Computed values

formula & symmetry & functional & remark & formation energy from the elements [eV per atom] \\
\hline
InGaSb₂ & P3m1, trigonal & r2SCAN+rVV10 & doubtful: it includes the strain energy of another functional's geometry & -0.2 \\
Au₃In₃Sb₂ & Pmm2, orthorhombic & DFT (PBE) & - & -0.1 \\
K₂TaNbO₆ & Amm2, orthorhombic & revPBE & - & -2.4 \\
TaW2Nb & F-43m & PET-OMat-S (machine-learned potential) & - & -0.1 \\
W₃ReS₂Se₆ & Pm, monoclinic & DFT-LDA & doubtful: it includes the strain energy of another functional's geometry & -0.6 \\
Cd₄SnSiO₈ & F4̄3m, cubic & SevenNet-l3i5 (machine-learned potential) & - & -1.5 \\
Ag₂FeSiO₄ & Pc, monoclinic & PBE+U & - & -1.7 \\
AgVS₂ & C2/m, monoclinic & MACE-MPA-0 (machine-learned potential) & - & -0.6 \\
CuAsN₂ & I4̄2d, tetragonal & PET-MAD-S 1.6 (machine-learned potential) & - & 0.4 \\
Pb₈S₃Se₅ & Pm, monoclinic & DFT (PBEsol) & - & -0.5 \\
Sr₂Ge & P6₃/mmc, hexagonal & DFT (PBEsol) & - & -0.5 \\
Sc₂Ga₂YN₅ & I4̄m2, tetragonal & SevenNet-l3i5 (machine-learned potential) & - & -1.1 \\
La₃NiGe₆ & Cmcm, orthorhombic & DFT (PBE) & - & -0.7 \\
LiAg₂Al & Fm3̄m, cubic & PBE+D3(BJ) & - & -0.3 \\
Ni₃Ag₄ & I4/mmm, tetragonal & vdW-DF-C09 & doubtful: it includes the strain energy of another functional's geometry & 0.2 \\
C₂Si₃ & Imm2, orthorhombic & LAK & doubtful: it includes the strain energy of another functional's geometry & 0.4 \\
CuCo3 & P4/mmm & DFT (PBE) & - & 0.1 \\
Li2PbPBi & P4mm & vdW-DF-cx & - & -0.1 \\
CdMg4S3Se2 & R3m & optB88-vdW & - & -1.4 \\
PbAl₂ZrO₆ & Imm2, orthorhombic & DFT (PBE) & - & -2.6 \\
InGaAlP3 & Imm2 & PET-OMat-S (machine-learned potential) & - & -0.4 \\
LiCoMn3O8 & R-3m & PBE+U & - & -1.8 \\
Pb₂ZrRuO₆ & P4/mmm, tetragonal & AM05 & doubtful: it includes the strain energy of another functional's geometry & -1.7 \\
CuSn₅O₆ & P4mm, tetragonal & rev-vdW-DF2 & - & -1.3 \\
KLaHf₂O₆ & Amm2, orthorhombic & DFT (PBEsol) & - & -3.4 \\
Sr₂ZrVO₆ & P4/mmm, tetragonal & DFT (r2SCAN) & doubtful: it includes the strain energy of another functional's geometry & -3.3 \\
InAl₅N₂As₄ & Pmm2, orthorhombic & SCAN & doubtful: it includes the strain energy of another functional's geometry & -0.5 \\
Cd2SnSe3 & P-3m1 & DFT (PBEsol) & - & -0.5 \\
HfTiSi₂ & Cmmm, orthorhombic & DFT (r2SCAN) & - & -0.5 \\
GeSnO₂ & Pma2, orthorhombic & rev-vdW-DF2 & - & -1.3 \\
LaSbRu₂O₆ & R32, rhombohedral & DFT (PBEsol) & - & -1.6 \\
InSn₂ & P2, monoclinic & PBE+D3 & - & 0.1 \\